Calculated properties

| formula | space group | functional | result |
|---|---|---|---|
| monoclinic Sb2O2S | #15 | WC | computed electronic band gap 0.81 eV |
| Mg3ZnO4 | P-6m2 | revPBE0 | V/N 11.3 Å^3/atom |